First-principles data

1. Lu2MgHfO6 (P21/c): r2SCAN, of the electrons alone, at long wavelengths birefringence 0.056, optical refractive index 2.013
2. potassium tetrahydridozincate (Pnma, orthorhombic): r²SCAN formation energy per atom -0.3 eV/atom
3. CuAlSi2N4 (Pc, monoclinic): HSE calculated minimum direct energy gap 3.96 eV
4. CdPd2Te6 (R-3, rhombohedral): r2SCAN+rVV10 B0 57 GPa
5. Ca3YO4 (Pm-3m, cubic): r²SCAN magnetization M 0.0 μB/atom
6. Li2Al2VO5 (C2/m): r2SCAN+U formation energy per atom -2.8 eV/atom
7. Zn16Sn15TeO48 (R3, rhombohedral): r2SCANh calculated bandgap 1.7 eV
8. TaNTe (P4/nmm, tetragonal): r²SCAN magnetization M 0.0 μB/atom
9. Bi5Ir2O12 (C2/m, monoclinic): r²SCAN shear modulus G 48 GPa, Young's modulus E 127 GPa
10. Sc4SeS4 (I4/m, tetragonal): r²SCAN formation energy per atom -2.2 eV/atom
11. Ti5Mo3 (Pmm2, orthorhombic): r²SCAN B0 150 GPa
12. MoSn15Ge16Si31As (P1, triclinic): r2SCANh (remark: the magnetic order is undecided) site magnetic moment (max.) 1.78 Bohr magnetons, magnetisation μ0M 0.02 T
13. Na2Pb2TeSe2 (R-3m, rhombohedral): r2SCAN+rVV10 density 6.11 g/cm³, E_hull (compound itself excluded from the hull) 27 meV/atom, E_coh 3.18 eV/atom
14. PdCrO4 (Cmmm): r²SCAN calculated bandgap 0.2 eV
15. LaHf2N3 (P63/mmc, hexagonal): r²SCAN B0 197 GPa
16. LuThSi2 (C2/c), (001) surface: RPBE nitrogen adsorption energy calculated with the RPBE functional -1.08 eV
17. TiNi2Si2 (I4/mmm, tetragonal): r²SCAN (remark: the magnetic order is undecided) site magnetic moment (max.) 0.12 Bohr magnetons, magnetisation μ0M 0.07 T, unsigned degree of spin polarisation at EF 15 %, magnetic energy difference ΔE = E_other − EFM (lowest-energy other order) 1 meV per magnetic atom
18. ScTiO3 (Pnma, orthorhombic), (001) surface plane: r²SCAN surface energy σ 1.6 J/m^2
19. Zn3AlAsSe3 (C2221): r²SCAN hydrogenic donor binding energy 19.8 meV, hydrogenic donor radius 36.9 angstrom, static relative permittivity εr screening a point charge 9.8
20. Ca5MgO6 (P-3m1, trigonal), ion: H, by: interstitial, directions: 1: r2SCAN (on a learned potential's structures, which DFT didn't relax again where its forces were small, with any size correction from that potential's own relaxations) hydrogen interstitial migration energy along the most favorable pathway 0.3 eV
21. Bi6MoO9Cl6 (P21/m, monoclinic): r2SCAN+D4 magnetization M 0.0 μB/atom
22. FeReO5 (P4/n, tetragonal): r2SCAN+U+rVV10 magnetization M 0.0 μB/atom
23. Ca6TiO8 (Fm-3m, cubic): r²SCAN volume per atom 14 A^3/atom
24. Li2TeO4 (P4122): r²SCAN hydrogenic donor binding energy 177.5 meV, hydrogenic donor radius 5.0 angstrom, static relative permittivity εr screening a point charge 8.4